DFT results

Q: What does r²SCAN+rVV10 give for NbPt3S8 (P-3m1) (+3.6% biaxial strain in the (0001) plane, other dimensions held)?
A: The density of states within about 0.4 eV of the Fermi energy is 0.212 states/eV per atom.